First-principles data

PBEsol on HSE06 geometries gives Sn on Al's site in wurtzite AlN (P63mc) (charge 0, spin 1/2, about Cs symmetry, nucleus: Al with 4 N at 1.88 to 1.91 Å, 3.0 Å from the atom with the most spin, mean of 2 alike) (remark: this charge is never the stable one) an aluminum-27 nuclear quadrupole coupling eQV_zz/h of -2.16 MHz and a net spin within the atom's Voronoi cell of 0.021 electrons.
r²SCAN on HSE06 geometries gives C on O's site next to La on Al's site in alpha-Al2O3 (R-3c) (charge +1, spin 1/2, about C1 symmetry, nucleus: Al with 6 O at 1.83 to 2.03 Å, 2.53 Å from the atom with the most spin) (remark: this charge is never the stable one; the sign means little, as η is near 1) an aluminum-27 nuclear quadrupole coupling eQV_zz/h of 2.04 MHz.